Calculated properties

Within r2SCAN meta-GGA, SrNi3Ir2 (space group Cmcm, no. 63) is found to have an Ir spin moment magnitude (with SOC) of 0.29 Bohr magnetons and a total spin magnetic moment with spin-orbit coupling of 2.04 μB per formula unit.